Simulation summary

monoclinic Ga₃AlAs₄ (Cm), uniaxial strain ε = +4.5% along [001] | PET-OMat-S (machine-learned potential) | V/N: 24.3 Å³ per atom
TaNbC (P3m1) | r²SCAN | Fermi-level density of states: 0.243 states/eV per atom
tetragonal YbNi₂SiGe (I4mm), [100]–[001] shear strain: +2.25% | PBE | mean nearest-neighbour distance: 2.459 Å | shortest Si–X distance (X in the first shell): 2.283 Å | maximum first-shell Si–neighbour separation r_max: 2.525 Å
cubic perovskite CaSnO3 (Pm-3m) | PBE | calculated minimum direct band gap: 2.259 eV
rhombohedral Ga₂AlN₃ (R3) | PBEsol | harmonic mean of the directional hole effective masses: 0.517 m_0
hexagonal Fe₆GaSn (P6̄m2) | PBE | electronic DOS in a window of about ±0.2 eV centered on the Fermi energy: 0.588 states/eV per atom | DOS spin polarization near EF: -24.79 % | maximum spin magnetic moment on a single atom: 2.249 μB
Ca2LuTaO6 (P4/mmm) | r2SCAN+D3(BJ) | V/N: 13.6 Å³ per atom
titanium nitride, ε_biax = +1.5% in the (110) plane, all other strains zero | PBE | electronic DOS in a window of about ±0.2 eV centered on the Fermi energy: 0.446 states/eV per atom | mean magnitude of the group velocity on the Fermi surface: 6.731 10⁵ m/s | strain energy: 8.533 meV atom⁻¹ | mean in-plane stress σ∥ (positive = tensile): 9.370 GPa
hexagonal LuCo₂B (P6₂22) | PBE | V/N: 12.7 Å³ per atom
rhombohedral Cd₂PF (R3̄m) | PBE | electronic DOS in a window of about ±0.2 eV centered on the Fermi energy: 0.185 states/eV per atom | mean magnitude of the group velocity on the Fermi surface: 4.438 10⁵ m/s
monoclinic Ag₆GeCrS₈ (Pm), under biaxial strain of +1% in the (010) plane | PBEsol | cell length a: 6.618 Å | unit-cell parameter b: 7.562 Å | lattice parameter c: 6.788 Å | density: 5.027 g/cc | mean nearest-neighbour distance: 2.280 Å | shortest S–X distance (X in the first shell): 2.085 Å
cubic Cs₂AgTiF₆ (Fm3̄m), at 3 GPa | LDA | calculated energy band gap: 0.00 eV